Computed values

When Al-site Cl at the coincidence interface of Al₃Sc(111) on O-terminated α-quartz SiO₂(0001) (one solute per 0.87 nm² of interface, lattice-matched at 3:4 surface cells with a 30° twist, mismatch strain of 1.7% and 1.7% taken up by SiO₂) is calculated with DFT (r2SCAN) (remark: not checked against measurements; an idealized interface, with no sites tried inside the SiO2; the partner has distorted; a lower structure may exist), the minimum segregation energy over all sites, relative to a substitutional site in bulk Al₃Sc (negative if bound) is -3.93 eV. We ran DFT (r2SCAN) on an O atom (bonded to 1 Ga and 2 Zn; 3.77 Å from the defect) at interstitial H (charge -1; as a hydroxyl; nearest metals Zn at 2.4 Å, Zn at 2.4 Å, Zn at 2.6 Å, Zn at 2.6 Å and Zn at 2.7 Å) in amorphous gallium zinc oxide with an atomic Ga:Zn ratio of 1:5 (remark: not checked against measurements; a learned potential made the glass; metals trap two of the electrons, and in HSE06 such forms are almost never as stable as charge +1; includes a lasting rearrangement of the glass; without the cell's charged background, about 0.2 eV higher per unit of positive charge; with the core hole its sign may differ) and found that its initial-state contribution to the O 1s binding energy shift from the average over O atoms in the defect-free film is -0.36 eV and its O 1s binding energy shift in the initial-state approximation, relative to the same atom without the defect is 0.05 eV.